[DFT (PBE)] Be₄IBrF₆ in Cm: Fröhlich coupling constant for electrons = 1.90, large electron polaron binding energy = 153.0 meV, Fröhlich coupling constant for holes = 5.54, clamped-ion dielectric constant ε∞ for polaron modeling = 2.22, total (electronic + ionic) dielectric constant used for polaron modeling = 4.1, average energy of the polar LO modes = 79 meV